Simulation summary

Q: What does PBEsol give for Mn₄Co₅ (No. 139) (+3.6% uniaxial strain along [100])?
A: The net magnetization is 1.93 μ_B/atom.